DFT results

compound	space group	system	method	remark	highest zone-center phonon frequency [cm⁻¹]
K<sub>2</sub>AuAs	#63	-	GGA-PBEsol	without LO-TO splitting	215
trigonal silver dicyanamide (AgC<sub>2</sub>N<sub>3</sub>)	-	+2.25% shear strain between [0001] and [11-20]	GGA-PBEsol	without LO-TO splitting	2376
RbLaF<sub>4</sub>	#123	-	AM05	without LO-TO splitting	362
VCo	Pm-3m	on the lattice of VRu	PET-OMat-S (machine-learned potential)	without LO-TO splitting	172
1T-PtSe2	P-3m1	+1.5% uniaxial strain along [11-20], other dimensions held	LDA	doubtful: it relaxed to a cell whose proportions differ from the given one's by over 8%; without LO-TO splitting	218
NaLi2AsBr6	R-3, #148	-	GGA-PBEsol	without LO-TO splitting	297
CoMn<sub>3</sub>Ni<sub>4</sub>	#123	-	MACE-MPA-0 (machine-learned potential)	not the ground state; without LO-TO splitting	246
Fr2AgGaF6	Fm-3m, #225	-	r²SCAN	without LO-TO splitting	500